Calculated properties

WMoN2 in Pmm2, No. 25 | LDA | E_form: -0.9 eV/atom
ScPd4AuZn2 in R-3m | r²SCAN (remark: doubtful: it includes the strain energy of another functional's geometry) | E_form: -0.6 eV/atom
Zr4Al2CN in P-3m1, No. 164 | GGA-PBE (remark: doubtful: it includes the strain energy of another functional's geometry) | E_form: -0.9 eV/atom
MnFeC2O6 in R-3, No. 148 | GGA-PBE | E_form: -1.3 eV/atom
W3NbS4Se4 in P-6m2, No. 187 | PBE+D3(BJ) | E_form: -0.8 eV/atom
AuCoPtSn in F-43m, No. 216 | MACE-MPA-0 (machine-learned potential) | E_form: 0.1 eV/atom
LiHNb2O6 in R3 | r²SCAN | E_form: -2.4 eV/atom
TaNbP2 in Pc, No. 7 | MACE-MPA-0 (machine-learned potential) | E_form: -0.9 eV/atom
PdSe2 in P63/mmc, No. 194 | PET-MAD-S 1.6 (machine-learned potential) (remark: doubtful: it includes the strain energy of another functional's geometry) | E_form: 0.0 eV/atom
Hf4S7Se in R3m, No. 160 | optB88-vdW (remark: doubtful: it includes the strain energy of another functional's geometry) | E_form: -1.8 eV/atom
Sn4Ge2SeTe5 in P3m1 | GGA-PBE | E_form: -0.2 eV/atom
Pt2Co3Ni3 in P4mm, No. 99 | SevenNet-l3i5 (machine-learned potential) | E_form: -0.1 eV/atom
NiNbMo2 in Fm-3m, No. 225 | MACE-MPA-0 (machine-learned potential) | E_form: 0.2 eV/atom
Mg2HgZnSe4 in P4mm | vdW-DF-cx (remark: doubtful: it relaxed to a cell whose proportions differ from the given one's by over 8%) | E_form: -0.9 eV/atom
Ni2PCl in P3m1 | PET-OMat-S (machine-learned potential) | E_form: -0.2 eV/atom
Ti2CoAuP2 in Pmn21, No. 31 | GGA-PBE | E_form: -0.7 eV/atom